First-principles data

Nb4Ag3 (P6/mmm) (using the Nb4Cu3 cell parameters) was studied in LDA, where its DOS near E_F (about ±0.2 eV) equals 0.826 states/eV per atom.
Sr2Pd4As3Pb (P-4m2) (-2.25% biaxial strain in the (110) plane) was studied in rVV10, where its DOS near E_F (about ±0.2 eV) equals 0.577 states/eV per atom and its half-trace of the in-plane stress tensor (compression negative) equals -2.014 GPa.
Within HSE06, NaAu3MnTe4 (P-43m) (using the NaAu3TiTe4 cell parameters) (remark: doubtful) is found to have a DOS near E_F (about ±0.2 eV) of 0.349 states/eV per atom.
Within PBEsol, AlB2-type NbB2 ((10-10) plane strained biaxially by +3.6%, remaining dimensions unchanged) is found to have a DOS near E_F (about ±0.2 eV) of 0.383 states/eV per atom, an average band velocity magnitude at E_F of 7.494 10⁵ m/s, a ΔE vs. the undeformed cell of 49.03 meV per atom and a half-trace of the in-plane stress tensor (compression negative) of 22.25 GPa.
IrRe3 (Pm-3m) was studied in PBEsol (remark: doubtful), where its DOS near E_F (about ±0.2 eV) equals 0.681 states/eV per atom and its average band velocity magnitude at E_F equals 5.567 10⁵ m/s.
Within HSE06, Ni4Cu3In3 (P2/m) is found to have a DOS near E_F (about ±0.2 eV) of 0.336 states/eV per atom.
Mn4Se3S (P-43m) (using the Mg4Se3S cell parameters) was studied in LDA, where its DOS near E_F (about ±0.2 eV) equals 0.517 states/eV per atom, its DOS spin polarization near E_F equals -49.67 % and its maximum atom-resolved spin moment equals 4.151 μ_B.
Within PBEsol+SOC, UIr2Ge2 (I4/mmm) ((001) in-plane biaxial strain of +2%) (remark: not the ground state; doubtful) is found to have a DOS near E_F (about ±0.2 eV) of 1.419 states/eV per atom, a maximum atom-resolved spin moment of 1.474 μ_B and a maximum on-site orbital magnetic moment (absolute value) of 2.528 μ_B.
Within PBEsol, VCo2Pb (I4/mmm) (using the VCo2Ge cell parameters) is found to have a DOS near E_F (about ±0.2 eV) of 1.422 states/eV per atom, an average band velocity magnitude at E_F of 1.483 10⁵ m/s, a DOS spin polarization near E_F of 6.98 % and a maximum atom-resolved spin moment of 0.746 μ_B.
NbCr6Mo (P4/mmm) (applied [100]–[001] shear of +3.38%) was studied in PBEsol, where its DOS near E_F (about ±0.2 eV) equals 0.556 states/eV per atom, its ΔE vs. the undeformed cell equals 4.172 meV per atom and its stress in shear equals 3.128 GPa.
VNb2MoSi4 (Pmmm) (at a pressure of 12 GPa) was studied in PBEsol, where its DOS near E_F (about ±0.2 eV) equals 0.604 states/eV per atom.
Ta2MnS2Se4 (P3m1) was studied in r2SCAN, where its DOS near E_F (about ±0.2 eV) equals 0.360 states/eV per atom, its DOS spin polarization near E_F equals -7.79 % and its maximum atom-resolved spin moment equals 3.536 μ_B.
TiAu6Sn (C2/m) ((001) in-plane biaxial strain of +1.5%) was studied in r2SCAN, where its DOS near E_F (about ±0.2 eV) equals 0.471 states/eV per atom, its ΔE vs. the undeformed cell equals 2.023 meV per atom and its half-trace of the in-plane stress tensor (compression negative) equals 1.296 GPa.
RuCo2NiAl2 (P3m1) was studied in HSE06, where its DOS near E_F (about ±0.2 eV) equals 0.297 states/eV per atom, its DOS spin polarization near E_F equals -13.34 % and its maximum atom-resolved spin moment equals 1.659 μ_B.
Within HSE12s, Mg2Y3Al (P-3m1) (using the Mg2Y3In cell parameters) is found to have a DOS near E_F (about ±0.2 eV) of 0.741 states/eV per atom.
Within r2SCAN+D3(BJ), Sb3Se4 (R-3m) (uniaxially strained by -3.6% along [11-20], zero transverse strain) is found to have a DOS near E_F (about ±0.2 eV) of 0.400 states/eV per atom, a ΔE vs. the undeformed cell of 5.708 meV per atom and a uniaxial stress (+ tensile, − compressive) of -1.778 GPa.
Within LDA (VWN), TiTaRu2Ga4 (P4mm) is found to have a DOS near E_F (about ±0.2 eV) of 0.697 states/eV per atom.
Within MS1, Ba2PdHg3Ga4 (P-4m2) (on the lattice of Ba2PdAu3Ga4) is found to have a DOS near E_F (about ±0.2 eV) of 0.421 states/eV per atom.
Within PBEsol, CoFe2Ni5 (Cmmm) is found to have a DOS near E_F (about ±0.2 eV) of 0.864 states/eV per atom, a DOS spin polarization near E_F of -60.66 %, a maximum atom-resolved spin moment of 2.710 μ_B, a magneto-crystalline anisotropy energy per atom (positive values indicate an easy axis) of -0.039 meV per atom, a magnetocrystalline anisotropy energy per unit volume (positive values favor an easy axis) of -0.597 MJ/m³ and an orbital moment of the most magnetic element of 0.055 μ_B.
Within r2SCAN, Pb2MnNSb (P4/mmm) (using the Pb2CaNSb cell parameters) is found to have a DOS near E_F (about ±0.2 eV) of 0.259 states/eV per atom, a DOS spin polarization near E_F of -48.44 % and a maximum atom-resolved spin moment of 4.464 μ_B.
Within PBEsol, Sn3VN (C2/m) (remark: doubtful: the cells may differ in a second way, such as a distortion that only some of them made, so their differences needn't come from the stated change) is found to have a DOS near E_F (about ±0.2 eV) of 0.558 states/eV per atom.
Within LDA, Sc2Rh4Pd2B (I4/mmm) is found to have a DOS near E_F (about ±0.2 eV) of 0.873 states/eV per atom.
Within HISS, CaIrPd (Imma) (using the CaIrNi cell parameters) (remark: doubtful: the k-mesh, or the interpolation on it, may be too coarse) is found to have a DOS near E_F (about ±0.2 eV) of 0.327 states/eV per atom.
CoCu5Al4 (P3m1) was studied in PBEsol, where its DOS near E_F (about ±0.2 eV) equals 0.477 states/eV per atom, its DOS spin polarization near E_F equals -30.72 % and its maximum atom-resolved spin moment equals 1.751 μ_B.
ReCo2Ge (Fm-3m) (using the MnCo2Ge cell parameters) was studied in LDA, where its DOS near E_F (about ±0.2 eV) equals 1.657 states/eV per atom, its average band velocity magnitude at E_F equals 1.967 10⁵ m/s, its DOS spin polarization near E_F equals -23.36 % and its maximum atom-resolved spin moment equals 0.279 μ_B.
Within WC, TiCuFeAl (F-43m) is found to have a DOS near E_F (about ±0.2 eV) of 0.792 states/eV per atom and an average band velocity magnitude at E_F of 3.206 10⁵ m/s.
Within OFR2, Sc2OsAu (P4/mmm) is found to have a DOS near E_F (about ±0.2 eV) of 0.457 states/eV per atom and an average band velocity magnitude at E_F of 5.855 10⁵ m/s.
Within HSE06, Nb2TiGeC4 (P3m1) (using the Nb2TiSiC4 cell parameters) is found to have a DOS near E_F (about ±0.2 eV) of 0.321 states/eV per atom.
PdCd (Pm-3m) was studied in MS2, where its DOS near E_F (about ±0.2 eV) equals 0.398 states/eV per atom.
LaCoGe (P4/nmm) was studied in r2SCAN (remark: doubtful: it relaxed to a cell whose proportions differ from the given one's by over 8%), where its DOS near E_F (about ±0.2 eV) equals 0.610 states/eV per atom, its DOS spin polarization near E_F equals -28.55 %, its maximum atom-resolved spin moment equals 1.466 μ_B and its orbital moment of the most magnetic element equals 0.065 μ_B.
Within r2SCAN, V2OF5 (C2) ((001) in-plane biaxial strain of -3.6%) (remark: doubtful: the run may have ended in a false, metastable or unconverged electronic or spin state) is found to have a DOS near E_F (about ±0.2 eV) of 0.427 states/eV per atom and a ΔE vs. the undeformed cell of 5.730 meV per atom.
NiAg6 (R-3m) (using the PdAg6 cell parameters) was studied in PBEsol, where its DOS near E_F (about ±0.2 eV) equals 0.394 states/eV per atom.